formula; space group; system; theory; remark; result
Si(111)-2×2 with adatoms plus rest atoms, clean; -; "C atom (in CO; bonded to O, and to 2 Si of the surface) of reacted CO (inserted into a surface Si-Si bond), adsorption density 0.65 nm⁻²"; r2SCAN on r2SCAN+rVV10 geometries; "the real surface's full reconstruction is left out; other products may be lower"; Bader charge of C (ground state) 0.03 e
single In adatom at a close-packed step on the Ta(110) surface; -; -; PBEsol; the same calculation in r2SCAN+rVV10 missed its lab check on metal adatoms; adsorption energy at the step's foot, from the free atom (negative if bound) -3.850 eV
amorphous oxide with a metal composition of In:Ga:Zn = 1:1:2; -; Zn atom (bonded to 4 O at 1.87 to 2.07 Å), pristine structure from quench run 8; LAK on r2SCAN geometries; "such values missed their lab check; a learned potential made the glass"; quadrupole coupling C_Q of ⁶⁷Zn -24.8 MHz
Rh(111) (clean surface); -; ordered monolayer of the phosphonic acid C6H7O3P (R-PO(OH)2 → RPO3* + H2, R = phenyl), 4.02 × 10¹⁴ molecules/cm², 2 per cell; BEEF-vdW on rev-vdW-DF2 geometries; "this kind of calculation missed its lab check; such changes were mostly too negative"; change in work function on coating -0.99 eV
(0001)-oriented beta-Si3N4 with surface concentrations of 6.0 NH2/nm2 and 6.0 NH/nm2; -; "reaction Al-N-H* + AlMe3 → Al-N-AlMe2* + CH4 (next cycle's ligand exchange; following N-H* + AlMe3 → N-AlMe2* + CH4 and then N-AlMe2* + NH3 → N-AlMe(NH2)* + CH4 and then N-AlMe(NH2)* + NH3 → N-Al(NH2)2* + CH4; the grafted Al is bonded to one N and two NH2 of the surface), 1.50 nm² supercell"; RPBE//r2SCAN+rVV10; "r2SCAN+rVV10 missed its lab check on barriers; other bonds change too"; "activation barrier (from the adsorbed state) 1.35 eV; transition-state energy (relative to the separated reactants) 0.50 eV; reverse barrier (from the adsorbed products) 1.89 eV"
hydroxylated α-cristobalite SiO2(101) (single silanols, 4.9 OH/nm²); -; "band of the O-H stretch of weakly hydrogen-bonded OH bonded to Si (the higher in wavenumber of 2 such; 2 modes per cell) at the reacting site before the step O-H* + SiMe2(NMe2)2 → O-SiMe(NMe2)2* + CH4, cell area 1.6 nm²"; PBEsol; -; mean length of the stretching bonds 0.979 Å
ZnInGaO4; R3m; vacancy on O's site, ordered model, (3 Ga + 1 Zn)-coordinated O site, neutral, 1e20 defects/cm³; HSE06 (partly with r2SCAN force constants) + T-matrix and Boltzmann transport; "the same calculation in r2SCAN missed its lab check; the real, disordered material conducts heat much less well; a lower structure may have been missed; this charge state may not be the stable one"; "mean phonon-defect scattering rate (0.5 THz) 0.011 ns⁻¹; mean phonon-defect scattering rate (1 THz) 0.19 ns⁻¹; mean phonon-defect scattering rate (1.5 THz) 1.1 ns⁻¹; mean phonon-defect scattering rate (2 THz) 5.0 ns⁻¹"
a single Ag adatom at an A step (with a square microfacet) of Pd(111); -; -; PBEsol; the same calculation in r2SCAN+rVV10 missed its lab check on metal adatoms; adsorption energy at the step's foot, from the free atom (negative if bound) -3.361 eV
amorphous oxide of In and Ga in the atomic ratio 1:5; -; "Ga atom (bonded to 4 O; 2.31 Å from the defect) at interstitial H (charge -1; as a hydroxyl; nearest metals Ga at 2.3 Å, Ga at 2.6 Å, In at 2.7 Å, Ga at 2.8 Å and Ga at 3.1 Å)"; r2SCAN; "not checked against measurements; a learned potential made the glass; metals trap two of the electrons, and in HSE06 such forms are almost never as stable as charge +1; without the cell's charged background, about 0.2 eV higher per unit of positive charge; with the core hole its sign may differ"; "initial-state Ga 1s binding-energy shift (relative to its element's mean in the defect-free film) 0.61 eV; initial-state Ga 1s binding-energy shift (relative to the same atom without the defect) 0.13 eV"
amorphous Ga2O3; -; one Kr atom, at one cell's bottleneck, in a ring of 5 Ga and 5 O atoms, centred 1.58 Å from the nearest atom of the undisturbed glass, closest contact Kr to Ga 2.58 Å, at the transition state; r2SCAN+rVV10; "a learned potential made the glass; bonds of the glass change; a lower path may be missing"; "Bader charge of Kr 0.02 e; largest displacement of an atom of the glass 1.31 Å; strain energy of the glass 2.58 eV; strain energy that stays once the gas is removed 0.64 eV"
sinoite (Si2N2O); -; Cu-for-Si substitution, total spin moment of 2 μB in the -1 charge state and 1 μB in the -2 charge state; r2SCAN; such values missed their lab check; "relaxation energy (charge -1, from the geometry of charge -2) 0.63 eV; Huang Rhys factor (charge -1, from the geometry of charge -2) 9.8; effective phonon energy (charge -1, along the -1/-2 configuration coordinate) 49 meV; relaxation energy (charge -2, from the geometry of charge -1) 0.65 eV; Huang Rhys factor (charge -2, from the geometry of charge -1) 10; effective phonon energy (charge -2, along the -1/-2 configuration coordinate) 49 meV"
amorphous Ga-Zn oxide (Ga:Zn = 2:1); -; "O atom (bonded to 2 Ga and 2 Zn; 3.70 Å from the defect) at an O vacancy holding one H (charge -1; as H on metal; the missing O was bonded to 2 Ga and 1 Zn; nearest metals Ga at 1.6 Å, Zn at 1.8 Å, Ga at 3.1 Å, Zn at 3.4 Å and Ga at 3.5 Å)"; HSE06 on r2SCAN geometries; "such values missed their lab check; a learned potential made the glass; metals trap two of the electrons"; quadrupole coupling C_Q of ¹⁷O -2.63 MHz